Calculated properties

YMnInSe₃ (space group P2₁/m, monoclinic) by r2SCAN+rVV10 => rms vibrational amplitude of yttrium along a single axis at T = 298 K 0.111 Å, rms vibrational amplitude of manganese along a single axis at T = 298 K 0.138 Å, rms vibrational amplitude of indium along a single axis at T = 298 K 0.190 Å, rms vibrational amplitude of selenium along a single axis at T = 298 K 0.122 Å
GdYScSbO₇ (space group Imma, orthorhombic) by r2SCAN => rms vibrational amplitude of gadolinium along a single axis at T = 298 K 0.076 Å, rms vibrational amplitude of yttrium along a single axis at T = 298 K 0.081 Å, rms vibrational amplitude of scandium along a single axis at T = 298 K 0.062 Å, rms vibrational amplitude of antimony along a single axis at T = 298 K 0.050 Å, rms vibrational amplitude of oxygen along a single axis at T = 298 K 0.077 Å
Ba₃Mn₂S₆ (space group I4/mmm, tetragonal) by r2SCAN+rVV10 => rms vibrational amplitude of barium along a single axis at T = 298 K 0.101 Å, rms vibrational amplitude of manganese along a single axis at T = 298 K 0.091 Å, rms vibrational amplitude of sulfur along a single axis at T = 298 K 0.106 Å
cristobalite SiO₂ (space group P4₁2₁2, tetragonal) by r2SCAN => rms vibrational amplitude of silicon along a single axis at T = 298 K 0.087 Å, rms vibrational amplitude of oxygen along a single axis at T = 298 K 0.126 Å